[rev-vdW-DF2//r2SCAN+rVV10] otherwise H-passivated Si(110) surface, reaction AsCl3(g) → AsCl2* + Cl* (dissociative adsorption) at two bonded surface atoms (bare Si and bare Si), periodic surface cell, 1.25 nm² (remark: not checked against measurements): E_ads before reaction (negative = bound) = -0.54 eV, reaction energy from separated reactants to product = -2.87 eV
[RPBE//r2SCAN+rVV10] α-cristobalite SiO2(101) surface with a single-silanol density of 4.9 nm⁻², reaction O-SiH2(NHtBu)* + NH3 → O-SiH2(NH2)* + tBuNH2 (co-reactant's ligand exchange; following O-H* + SiH2(NHtBu)2 → O-SiH2(NHtBu)* + tBuNH2; the grafted Si is bonded to one O of the surface), periodic surface cell, 1.63 nm² (remark: not checked against measurements): E_ads before reaction (negative = bound) = -0.34 eV, E_rxn (separated products vs. separated reactants) = 0.00 eV, overall reaction energy at the best site found, separated reactants to separated products = -0.24 eV
[HSE06-D3(BJ)//r2SCAN+rVV10] bare wurtzite ZnO(10-10), etch step COF2(g) → COF (on 1 O and 1 Zn) + F (on 2 Zn) (COF2 breaking its C-F bond), 1.34 nm² cell (remark: not checked against measurements; the path starts from an adduct): adsorption energy E_ads before reaction (negative = exothermic) = -1.41 eV
[HSE06-D3(BJ)//r2SCAN+rVV10] fluorinated α-Al2O3(0001), with 15.3 bridging F per nm², etch step *AlF3 + HF(g) → *AlF3-F + H (on 1 O) (HF splitting its H-F bond), supercell cross-section 1.37 nm² (remark: not checked against measurements): adsorption energy E_ads before reaction (negative = exothermic) = -0.14 eV
[r2SCAN+rVV10] Si0.5Ge0.5(100)-(2×1) surface, each dimer atom capped by one F, etch step (*Si)GeF3 + H(g) → *Si• + GeHF3(g) (H• breaking the last Ge-Si back bond, from the Ge side; once the site has reacted with 2 F2), initial bond lengths at one Ge site: Ge–F 1.70, 1.74, 1.75 Å, Ge–Si 2.38 Å, cell area 1.22 nm² (remark: not checked against measurements; one random arrangement of the alloy): E_ads before reaction (negative = bound) = -0.04 eV, reaction energy at infinite separation of both reactants and products = -1.15 eV
[HSE06-D3(BJ)//r2SCAN+rVV10] F-terminated β-Ga2O3(010) (11.6 F/nm²), ligand transfer F* + Al(CH3)3 → CH3* + AlF(CH3)2, which hands CH3 to a top Ga atom (originally bonded to 3 F and 2 O; already with 2 CH3 in place of as many F; already 2.8 Å from its original site), 1.37 nm^2 surface supercell (remark: not checked against measurements; the surface is metastable, as it has a lower form): E_ads before reaction (negative = bound) = -1.38 eV
[RPBE//r2SCAN+rVV10] β-Si3N4(0001) surface with 6.0 NH2 and 6.0 NH groups per nm², etch step (*N)2(*NH)SiF + CH2F2(g) → (*N)2SiF2 + *NH(CH2F) (CH2F2 breaking the Si-N back bond (to *NH)), 1.50 nm^2 surface supercell (remark: not checked against measurements): E_ads before reaction (negative = bound) = 0.03 eV
[r2SCAN+rVV10] clean Si(001)-(2×1) with a single substitutional Ga in the top layer, at the nearest equivalent site not directly bonded to the reaction site, reaction Si2H6(g) → Si2H5* + H* (dissociative adsorption) at the two atoms of one dimer (bare Si and bare Si), periodic surface cell, 2.36 nm² (remark: not checked against measurements): E_ads before reaction (negative = bound) = -0.58 eV, reaction energy from separated reactants to product = -2.57 eV
[rev-vdW-DF2//r2SCAN+rVV10] AlN(10-10), outermost Al atoms each bonded to one NH2, outermost N atoms each bonded to one H, reaction N-H* + AlCl3 → N-AlCl2* + HCl (first ligand exchange), periodic surface cell, 0.93 nm² (remark: not checked against measurements): E_ads before reaction (negative = bound) = -2.17 eV, E_rxn (separated products vs. separated reactants) = -0.87 eV, overall reaction energy at the best site found, separated reactants to separated products = -1.39 eV, product-complex energy relative to the separated reactants (products adsorbed, not yet desorbed) = -2.01 eV, desorption energy E_des (gaseous product) = 1.13 eV
[r2SCAN+rVV10] hydroxylated monoclinic HfO2(001), with 7.6 bridging OH per nm², reaction O-H* + ZrCl4 → O-ZrCl3* + HCl (first ligand exchange), 1.06 nm² cell (remark: not checked against measurements): adsorption energy E_ads of the reactant (negative = exothermic) = -2.88 eV, energy of reaction ΔE_r (reactants and products both separated) = -1.52 eV, reaction energy ΔE at the best site sampled, with reactants and products at infinite separation = -1.96 eV, reaction energy ΔE from non-interacting reactants to adsorbed products, desorption not included = -2.16 eV, desorption energy of the gaseous byproduct = 0.65 eV
[RPBE//r2SCAN+rVV10] otherwise H-covered Ge(001) with a (2×1) reconstruction, reaction H2S(g) → SH* + H* (dissociative adsorption) at the two atoms of one dimer (bare Ge and bare Ge), periodic surface cell, 2.56 nm² (remark: not checked against measurements): E_ads before reaction (negative = bound) = -0.23 eV, reaction energy from separated reactants to product = -1.17 eV